DFT results

crystal & symmetry & system & theory & remark & result \\
\hline
Ga5 In1 N6 & No. 146 & neutral gallium vacancy (site 2 of 3), 24-atom cell & SCAN & - & net spin moment of the cell 3 μB; largest spin moment on one atom 0.554 μB \\
Cd5 S1 Se4 & No. 8 & cadmium-site antimony (site 2 of 5), 1 in 15 & GGA-PBEsol & doubtful: the moment doesn't fit the electron count, so bands are partly filled on this k-mesh & net spin moment of the cell 0.556 μB; largest spin moment on one atom 0.130 μB \\
Hf1 O4 Sn1 & No. 11 & neutral hafnium vacancy, 24-atom cell & LDA & - & net spin moment of the cell 3.999 μB; largest spin moment on one atom 0.579 μB \\
Ge2 Mg1 O6 Zn1 & No. 146 & germanium-site boron (site 2 of 2), 1 in 8 & LDA & - & net spin moment of the cell 0.999 μB; largest spin moment on one atom 0.191 μB \\
Ge1 N8 Si5 & No. 9 & silicon-site gallium (site 2 of 5), 1 in 10 & PW91 & doubtful: the moment doesn't fit the electron count, so bands are partly filled on this k-mesh & net spin moment of the cell 0.500 μB; largest spin moment on one atom 0.090 μB \\
sodium hexafluorophosphate & No. 148 & neutral phosphorus vacancy, 32-atom cell & r²SCAN & - & net spin moment of the cell 5 μB; largest spin moment on one atom 0.797 μB \\
magnesium iodide & - & neutral magnesium on the iodine site in a sheet, 36-atom cell & LDA & - & net spin moment of the cell 1 μB; largest spin moment on one atom 0.248 μB \\
B3N2P & Cm & neutral P vacancy (site 2 of 2), 36-atom cell & PBE+D3(BJ) & - & net spin moment of the cell 1 μB; largest spin moment on one atom 0.326 μB \\
SrInAs & P3m1 & Na substituting for Sr, 16.7% Na & GGA-PBEsol & doubtful & net spin moment of the cell 0.184 μB; largest spin moment on one atom 0.010 μB \\
GaAl4Sb5 & R3m & Hg substituting for Al (site 4 of 4), 1 in 16 & GGA-PBE & doubtful: the moment doesn't fit the electron count, so bands are partly filled on this k-mesh & net spin moment of the cell 0.527 μB; largest spin moment on one atom 0.048 μB \\
aluminum chloride & - & aluminum-site germanium in a sheet, 12.5% Ge & BLYP & - & net spin moment of the cell 1 μB; largest spin moment on one atom 0.206 μB \\
La3 O6 Sc1 & No. 38 & oxygen-site fluorine (next to 5 La, 2 O and 1 Sc), 8.33% F & LDA & doubtful & net spin moment of the cell 0.000 μB; largest spin moment on one atom 0.000 μB \\
Hf1 S8 Se4 Sn4 Zr1 & No. 1 & neutral selenium vacancy (site 2 of 4), 36-atom cell & r²SCAN & doubtful: the moment doesn't fit the electron count, so bands are partly filled on this k-mesh & net spin moment of the cell 1.832 μB; largest spin moment on one atom 0.315 μB \\
H2 K1 Rb1 & No. 166 & neutral hydrogen self-interstitial, 28-atom cell & r²SCAN+D3(BJ) & - & net spin moment of the cell 1 μB; largest spin moment on one atom 0.033 μB \\
Mo4S3Se5 & P3m1 & Sc substituting for Mo (site 2 of 4), 1 in 12 & r²SCAN+D3(BJ) & doubtful & net spin moment of the cell 0.153 μB; largest spin moment on one atom 0.058 μB \\
Mo1 O6 W1 & No. 129 & neutral oxygen vacancy (next to 1 W), 32-atom cell & GGA-PBEsol & doubtful & net spin moment of the cell 0.219 μB; largest spin moment on one atom 0.017 μB \\
CdS & I-4m2 & neutral Cd vacancy, under -0.5% of biaxial strain in the (001) plane, 32-atom cell & GGA-PBE & doubtful: the moment doesn't fit the electron count, so bands are partly filled on this k-mesh & net spin moment of the cell 0.885 μB; largest spin moment on one atom 0.093 μB \\
Al1 Ga3 N4 & No. 8 & neutral gallium vacancy (site 2 of 3), 32-atom cell & GGA-PBEsol & doubtful & net spin moment of the cell 2.985 μB \\
nickel aluminate & No. 70 & neutral aluminum vacancy, 28-atom cell & HSE & - & net spin moment of the cell 11 μB; largest spin moment on one atom 2.002 μB \\
Hf2 S3 Se3 Ti1 & No. 156 & sulfur-site phosphorus (site 2 of 3), 16.7% P & PBE+D3(BJ) & doubtful & net spin moment of the cell 0.101 μB; largest spin moment on one atom 0.039 μB \\
titanium dioxide & No. 227 & titanium-site gallium, 1 in 8 & GGA-PBE & - & net spin moment of the cell 0.993 μB; largest spin moment on one atom 0.111 μB \\
Al6 As1 P5 & No. 25 & neutral phosphorus vacancy (site 2 of 3), 24-atom cell & GGA-PBE & doubtful: the moment doesn't fit the electron count, so bands are partly filled on this k-mesh & net spin moment of the cell 0.889 μB; largest spin moment on one atom 0.069 μB \\
Fe1 H8 Mg2 Sr1 & No. 164 & neutral iron on the magnesium site, 36-atom cell & SCAN & - & net spin moment of the cell 4 μB; largest spin moment on one atom 3.341 μB \\
wurtzite cadmium telluride & No. 186 & neutral cadmium on the tellurium site, 36-atom cell & GGA-PBE & doubtful & net spin moment of the cell 0.246 μB; largest spin moment on one atom 0.017 μB \\